Simulation summary

At the r2SCAN level, an Ag dopant on a Zn site (AgZn) in ordered Mg0.5Zn0.5O in Pmc2_1, orthorhombic (an ordered alloy) shows a Q_Bader(Ag), q = +1 of 0.96 e, a Q_Bader(Ag), q = 0 of 0.79 e and a Q_Bader(Ag), q = -1 of 0.47 e.
According to r2SCAN, the Ag interstitial (Ag_{i}) in rhombohedral BaTiO3 has a Q_Bader(Ag), q = +3 of 1.08 e, a Q_Bader(Ag), q = +2 of 0.83 e and a Q_Bader(Ag), q = +1 of 0.57 e.
At the r2SCAN level, an Ag dopant on an Y site (AgY) in YAG (Y3Al5O12) (remark: this charge state isn't settled) shows a Q_Bader(Ag), q = +1 of 1.17 e and a Q_Bader(Ag), q = 0 of 1.18 e.
According to r2SCAN+rVV10, a top Ag atom (originally bonded to 4 Cl) carrying 2 CO on AgCl(100) (1.81 nm² cell) (remark: a state may be metastable; the whole slab distorted, so it may not be the real surface) has a net Bader charge on the Ag atom of 0.64 e, a total ligand charge by Bader partitioning of 0.06 e, an outward relaxation of the Ag atom of 1.83 Å, a shortest bond length between the Ag atom and the surface of 2.60 Å and a N_b(Ag–surface), remaining of 2.